film of orthorhombic InGaN$_{2}$(100) [wurtzite (11-20)] on hexagonal indium nitride (10-10) by r²SCAN+rVV10 => separation work 1.68 J/m^2, shortest interatomic distance across the interface 2.16 Å, interfacial dipole energy -0.297 eV